crystal; symmetry; case; functional; ground-state Bader charge of O [e]
monoclinic HfO2; P21/c; Ba on Hf's site next to interstitial F, charge -3, on the O site with 3 Hf at 2.04 to 2.14 Å, atom: O with 3 Hf at 1.97 to 2.81 Å, 2 O at 2.36 to 2.54 Å, 1 F at 2.47 Å and 1 Ba at 2.51 Å, part of the defect; r²SCAN; -1.28